{"formula": "a-GaZnO (Ga:Zn = 2:1)", "case": "Ga atom (bonded to 5 O; 2.46 Å from the defect) at interstitial H (charge +1; as a hydroxyl; nearest metals Ga at 2.3 Å, Ga at 2.5 Å, Ga at 2.5 Å, Ga at 2.7 Å and Zn at 2.8 Å)", "xc": "DFT (r2SCAN)", "remark": "such values missed their lab check; a learned potential made the glass; includes a lasting rearrangement of the glass", "NQCC C_Q for Ga-71 [MHz]": 14.0, "quadrupolar asymmetry parameter η_Q": 0.59}